* amorphous-phase InGaZnO4, Ga atom (bonded to 5 O; 2.81 Å from the defect) at an O vacancy (charge 0; the missing O was bonded to 1 In, 1 Ga and 1 Zn; nearest metals Ga at 1.8 Å, In at 2.1 Å, Zn at 2.4 Å, Ga at 2.8 Å and Ga at 3.2 Å): HSE06 on r2SCAN geometries (remark: such values missed their lab check; a learned potential made the glass; it may ionize in a larger cell) C_Q (e²qQ/h) of ⁷¹Ga 19.8 MHz